DFT results

## low-cristobalite SiO$_{2}$(101) (single-silanol coverage: 4.9 nm⁻²), band of the Si-O stretch of OH bonded to Si (mixed with the motion of the slab's own bonds; the lower in wavenumber of 2 such; one mode per cell) at the reacting site before the step O-HfCl3* + MeNH2 → O-HfCl2(NHMe)* + HCl (earlier: HfCl4 binds at O-H and loses Cl as HCl), cell area 1.6 nm²
r2SCAN+rVV10 results
remark: such values missed their lab check in r2SCAN+rVV10
harmonic wavenumber: 930 cm-1
harmonic wavenumber with D in place of H: 908 cm-1